Computed values

[PET-OMat-S (machine-learned potential)] NiPdB₂ (space group Pmn2₁, no. 31): formation energy from the elements = -0.1 eV atom⁻¹
[rMS-RPBEl] Pd₃K₂Se₄ (space group Fmmm, no. 69): formation energy from the elements = -0.7 eV atom⁻¹